{"formula": "ZnMg5Ge3O12", "sg": "P1", "xc": "SevenNet-l3i5 (machine-learned potential)", "bulk modulus [GPa]": 99}
{"formula": "Ga2CuBa8", "sg": "C2/m", "case": "K_Ba defect (next to 1 Cu and 3 Ga), 12.5% K", "xc": "optB88-vdW", "density of states within about 0.4 eV of the Fermi level [states/eV per atom]": 1.034}
{"formula": "TaMoSi", "sg": "Pnma", "case": "(100) surface, 10.2 Å film", "xc": "vdW-DF2", "density of states within about 0.2 eV of the Fermi level [states/eV per atom]": 0.843}
{"formula": "PtZrSSe3", "sg": "Pm", "xc": "r²SCAN+D3(BJ)-ATM", "volume [Å³ per atom]": 22.7}
{"formula": "HgCd3S4", "sg": "P1", "xc": "DFT-r2SCAN", "lattice constant a [Å]": 4.174, "lattice constant b [Å]": 7.964, "lattice constant c [Å]": 12.95}
{"formula": "Rh2La2MgLiSi4", "sg": "C222", "xc": "MS-PBEl", "volume [Å³ per atom]": 18.3}
{"formula": "Sn5SiN8", "sg": "R-3m", "xc": "DFT-r2SCAN", "formation energy [eV per atom]": -0.03}
{"formula": "SnRh6Mg5", "sg": "C2/m", "case": "C_i^× defect, 36-atom cell, from the pure elements", "xc": "GAM", "remark": "doubtful: it includes the strain energy of another functional's geometry", "formation energy [eV]": 3.04}